## CsK3F4 (C2/m)
HSE06 results
net magnetic moment μ: 0.0 Bohr magnetons per atom

## LaPd3Si2 (Imma)
r2SCAN results
net magnetic moment μ: 0.0 Bohr magnetons per atom

## KCrF4 (Cmcm)
r²SCAN+U results
net magnetic moment μ: 0.0 Bohr magnetons per atom

## BaF7V (P312)
r²SCAN+U results
net magnetic moment μ: 0.0 Bohr magnetons per atom